First-principles data

r2SCAN with HSE06 band edges predicts that the crystalline Pt3Mo/a-HfO2 interface, with 7 interfacial O atoms per nm² (remark: a learned potential made the glass; doubtful) has a φ_Bp of 2.215 eV. r2SCAN+rVV10 with HSE06 band edges gives monolayer BiOCl on Sc(0001) (remark: the sheet didn't stay whole; this method failed a lab check: a barrier's change between two contacts, against spectra) a φ_Bp of 3.35 eV. r2SCAN with hybrid band edges predicts that amorphous Y0.8Al0.2O1.5 on 4H-SiC (remark: a learned potential made the glass) has a band offset VBM(4H-SiC) − VBM(Y0.8Al0.2O1.5) of 2.746 eV. r2SCAN with HSE06 band edges predicts that the largely disordered Hf3Cr/a-Al2O3 interface, with 4.5 interfacial O atoms per nm² (remark: a learned potential made the glass; doubtful) has a φ_Bp of 4.799 eV.